Calculated properties

Calculations on a neutral Sn vacancy (next to 2 Ge and 2 Si) in Sn3Ge4Si5 (Cm) (24-atom cell) with TASK yield a density of states within about 0.4 eV of the Fermi level of 0.156 states/eV per atom.